## WAlO4 (space group C2/m), Re on the Al site (Re(Al)), 1 out of 8
PBEsol results
remark: doubtful: the moment doesn't fit the electron count, so bands are partly filled on this k-mesh
total magnetization of the cell: 2.235 Bohr magnetons
highest spin moment of any atom: 1.288 Bohr magnetons

## RbLiCrO4 (space group P31c), F on the O site (F(O)) (5-fold site), doped with 12.5% fluorine
MS0 results
total magnetization of the cell: 1 Bohr magnetons
highest spin moment of any atom: 0.966 Bohr magnetons